Q: What does r2SCAN give for B-substituted GaN in the zinc blende structure, with a B cation site fraction of 20.8% (stress-free, one quasi-random Ga38B10N48 cell) (remark: not checked against measurements)?
A: The energy relative to the wurtzite phase is 29.3 meV per formula unit.

Task: estimate the r2SCAN+rVV10 result for the reaction Ge-S + HF → Ge-F + H-S of one molecule with one Ge-S bond in amorphous GeS2 (at one 2.23 Å bond picked as typical, with the attacked Ge bonded to 4 S, and the leaving S to 2 Ge at an angle of 109° to the bond, at the transition state) (remark: a learned potential made the glass).
Answer: net charge on the attacked Ge by Bader partitioning 1.52 e, leaving S Bader charge -0.72 e, Bader charge of the molecule-derived F -0.72 e and partial charge (Bader) on the transferred H 0.55 e

Q: What does HSE06-D3//r2SCAN+rVV10 give for SiH2Cl2 on an initially clean (110) surface of GaAs (coverage 0.74 per nm², intact) (remark: the same calculation in r2SCAN+rVV10 missed its lab check; at best metastable, as a reacted form is lower in r2SCAN+rVV10)?
A: The electronic adsorption energy ΔE_ads, exothermic negative is -0.70 eV.

Q: What does rev-vdW-DF2 give for RhCl(PF3)2* → Rh(PF3)2* + Cl* on Rh(111) precovered with 6.4 Cl/nm² (1.57 nm² cell)?
A: The length of the breaking Rh-Cl bond in the transition state is 3.01 angstrom, the imaginary frequency of the transition state (magnitude, rigid slab) is 36 cm-1, the transition-state net Bader charge of the adsorbate is -0.24 e and the ZPE correction to the forward barrier is -0.02 eV.

Task: estimate the r2SCAN result for interstitial hydrogen in low-density amorphous InGaZnO4 (4.75 g/cm³) (charge +1, as a hydroxyl whose O is bonded to In at 2.23 Å, In at 2.26 Å, Zn at 2.37 Å, with the next O 2.9 Å from H) (remark: a learned potential made the glass; this method's wavenumbers just missed their lab check).
Answer: harmonic wavenumber of the O–H stretching mode 3762 cm-1, O–H bond distance 0.966 angstrom and q_Bader(H) 0.57 e

Task: estimate the r2SCAN + transition-state theory result for O-site vacancy in 1:1 In:Zn amorphous oxide (cation atomic ratio) (mean over samples) (remark: a learned potential made the glass; not checked against measurements).
Answer: lg(D / cm² s⁻¹) at 100 °C, Fermi level at E_C, with trapping at charge 0 -17.7, lg(D / cm² s⁻¹) at 200 °C, Fermi level at E_C, with trapping at charge 0 -14.5, lg(D / cm² s⁻¹) at 300 °C, Fermi level at E_C, with trapping at charge 0 -12.4 and lg(D / cm² s⁻¹) at 400 °C, Fermi level at E_C, with trapping at charge 0 -10.9

Q: What does ωB97M-V/SMD//B3LYP-D4 give for the second transition state in the aqueous cleavage of the Si-N bond of Si(NH2)3-NH2 (a cluster model of silicon nitride) by H2PO4⁻ (3 further explicit waters, etchant at 1 mol/L, associative path; at this point: Si-N breaks)?
A: The bond order (Wiberg) of the Si–N linkage to the departing fragment is 0.12, the central Si atomic charge (IAO) is 1.77 e and the net atomic charge of the leaving N from IAO population analysis is -0.84 e.

Q: What does optB88-vdW//rev-vdW-DF2 give for RuF4 adsorbate on Ru/Si-terminated RuSi(110) in the CsCl structure (remark: the same calculation in rev-vdW-DF2 missed its lab check on binding energies)?
A: The harmonic Gibbs free energy of adsorption at 10 Pa and 200 °C is -2.65 eV, the harmonic Gibbs free energy of adsorption at 10 Pa and 300 °C is -2.34 eV and the harmonic Gibbs free energy of adsorption at 10 Pa and 400 °C is -2.04 eV.

Q: What does PBEsol give for L10 PtZn in P4/mmm, no. 123 (remark: not checked against measurements)?
A: The ballistic conductance per unit area across the (001) plane is 0.875 ×10¹⁵ S/m², the ballistic conductance per unit area across the (100) plane is 0.672 ×10¹⁵ S/m², the ballistic conductance per unit area across the (110) plane is 0.619 ×10¹⁵ S/m², the ballistic conductance per unit area across the (101) plane is 0.731 ×10¹⁵ S/m², the ballistic conductance per unit area across the (111) plane is 0.688 ×10¹⁵ S/m² and the mean ballistic G/A, averaged over all planes is 0.716 ×10¹⁵ S/m².

Task: estimate the r2SCAN-D4//ωB97X-D3(BJ) result for dissociative ionization of gas-phase SiH(NCO) by electron impact to give Si(NCO)⁺ + H + 2e⁻ (remark: not checked against measurements).
Answer: thermochemical reaction threshold ΔE(0 K) 10.05 eV

Task: estimate the ωB97M-V//ωB97X-D3(BJ) result for the gas-phase dissociation Ga(C5Me5)Me2⁻ (rearranged) → GaMe2 + C5Me5⁻ (remark: not checked against measurements).
Answer: ΔE of dissociation at 0 K 1.47 eV

Task: estimate the r2SCAN ΔSCF on r2SCAN+rVV10 geometries result for a C atom (in C12H27HfO3; bonded to O and 3 C; one of 3 alike) of the adsorbed product of the step O-H* + Hf(OtBu)4 → O-Hf(OtBu)3* + tBuOH on hydroxylated α-Al2O3(0001), with 15.3 bridging OH per nm² (coverage 0.73 per nm²) (remark: not checked against measurements; the product may have lower forms).
Answer: core-level C 1s binding-energy shift (relative to C bonded to O and 3 C in gaseous Hf(OtBu)4) -1.26 eV, initial-state part of the C 1s shift (relative to C bonded to O and 3 C in gaseous Hf(OtBu)4) -0.53 eV and final-state (screening) part of the C 1s shift (relative to C bonded to O and 3 C in gaseous Hf(OtBu)4) -0.73 eV

Q: What does r2SCAN+rVV10 give for the polar Pca2₁ phase of ZrO2 with 3.12 cat.% Ba and compensating vacancies on 1.56% of O sites ((001) film at -2% biaxial strain, one quasi-random Zr31BaO63 cell, lowest unconstrained path found for polarization reversal in 32 formula units)?
A: The cell volume per cation at the saddle point is 33.36 Å³ and the computed E_g (at the transition state) is 4.24 eV.

Task: estimate the r2SCAN+rVV10//rev-vdW-DF2 result for the dissociation of adsorbed SiCl3I into adsorbed SiCl3 and I on the Si-terminated (111) surface of C54-phase TiSi2 with 8.8 preadsorbed Si atoms per nm² (1.36 nm² cell) (remark: the same calculation in rev-vdW-DF2 missed its lab check on clean surfaces' barriers; it binds differently on the clean surface).
Answer: ΔE_TS relative to the clean surface (gas-phase reference for both) 0.16 eV

Q: What does HSE06 on r2SCAN+rVV10 geometries give for α-PbO2-type TiO2 with 1 Ge for Ti in 8 formula units (stress-free) (remark: the same calculation in r2SCAN+rVV10 missed its lab check; these methods wrongly put other TiO2 phases below rutile; the α-PbO2-type cell's phonons weren't tested)?
A: The energy relative to rutile is -5.0 meV per formula unit.

Q: What does CCSD(T)//ωB97X-D3(BJ) give for gaseous IrCl2(OH) (name: dichloro(hydroxo)iridium) (remark: not checked against measurements)?
A: The vertical detachment energy of the anion is 3.29 eV.